First-principles data

AsGa, As_Ga–V_Ga complex, charge -2, spin 1/2, about Cs symmetry, nucleus: As with 2 Ga at 2.47 Å and 1 As at 2.50 Å, 4.36 Å from the atom with the most spin | hybrid DFT (HSE06) | CQ(⁷⁵As) 164 MHz | quadrupolar asymmetry parameter ηQ 0.32 | net unpaired spin inside the atomic Voronoi polyhedron 0.116 electrons | s contribution to the site's PAW-sphere spin magnetisation -0.001 electrons | l = 1 component of the spin population in the atom's PAW sphere 0.061 electrons